First-principles data

compound; case; functional; remark; result
a free-standing (001) film of 6 cation layers cut from β (C2/m) Ga2O3; indexed on a 12.2 × 3.0 × 5.8 Å cell, 2×1 cell, with 2 × (O replaced by NH) on each face per 37 Å² cell; LDA on r²SCAN+rVV10 geometries; not checked against measurements; "surface energy per unit area (mean of both faces, relative to the crystal and free NH3 and H2O at 0 K) 1.85 J m⁻²; energy relative to the bulk β (C2/m) phase and free NH3 and H2O at 0 K 358.8 meV per cation; energy of reaction of the bare film with NH3 to release H2O, per O replaced by NH (exothermic if negative) 0.180 eV"
hydroxylated (-111) surface of monoclinic ZrO2, with 4.5 bridging OH groups per nm²; "MoO2Cl2 adsorbed on a full inhibitor layer of acetylacetone (enol) (bound by Hacac + OH* → C5H7O2* + H2O; 3.0 per nm²), less one molecule per cell,, 10 Pa gas pressure, 1.33 nm² cell"; transition-state theory on optB88-vdW//r²SCAN+rVV10; "not checked against measurements; the reference layer relaxed to a lower form; with estimated vibrations"; log10(equilibrium coverage) of the molecularly adsorbed species at 400 °C, as a fraction of sites and with reactions neglected -4.8